DFT-PBEsol gives Ni2CoBa6Ge3 (No. 8) a mean distance from Ni to its 3 nearest neighbours of 2.461 Å and a mean distance from Co to its 3 nearest neighbours of 2.422 Å.